Computed values

We ran RPBE on P at the [1-10]-tilt Σ3 (111) symmetric grain boundary in bcc W (with 1.44 solute atoms per square nanometre) (remark: the same calculation in r2SCAN missed its lab check) and found that its solute segregation energy from its most stable site in bulk W to the most favourable segregation site (negative for exothermic segregation) is -2.51 eV.